Computed values

formula  symmetry  case  functional  result
Sr2ZrO4  Pbam  Li on Sr's site  r²SCAN with HSE06 band edges  acceptor ionization energy (0/1−) 1.04 eV; (0/1−) level's depth below the conduction band minimum 4.07 eV
Zn2Sc2O5  R3m  (11-20) surface, ending in Zn2Sc2O5 over Zn2Sc2O5  r²SCAN  half the trace of the surface stress tensor (tensile positive) 0.8 N/m